DFT results

Q: What does r2SCAN+rVV10 give for the removal of one surface atom as SiBr4(g) on (2×1) Si(100) with H on every dimer atom, one each, after 3.4 nm⁻² of the H is displaced by Br (periodic surface cell, 1.18 nm² in area) (remark: not checked against measurements; an upper bound)?
A: The removal energy (at the easiest site found, with any ligands taken from the surface) is 7.03 eV.